Calculated properties

## disodium trititanate (space group P21/m, No. 11)
HSE06 results
theoretical band gap: 4.84 eV
experimental value: optical gap 3.7 eV (pristine, undoped, UV-vis diffuse reflectance)

## zinc diphosphide (space group P43212, No. 96)
HSE06 results
theoretical band gap: 0.58 eV
experimental value: ZnP2 (black modification (type 2), P21/c): band gap 1.6 eV (single crystal, 2 K, from D exciton series, E perpendicular to c)

## BaCdC8 (space group Pmmm, No. 47)
r2SCAN results
theoretical band gap: 0.00 eV

## cadmium oxyorthosilicate (space group R3m, No. 160)
HSE06 results
theoretical band gap: 3.13 eV

## pyrite platinum dinitride
HSE06 results
theoretical band gap: 2.45 eV

## KPbSnH (space group P3m1)
HSE06 results
theoretical band gap: 0.49 eV

## magnesium metaborate (space group P21/c, No. 14)
r2SCAN results
theoretical band gap: 7.00 eV

## HoBiHg2O6 (space group R-3)
HSE06 results
remark: 4f levels left out
theoretical band gap: 1.88 eV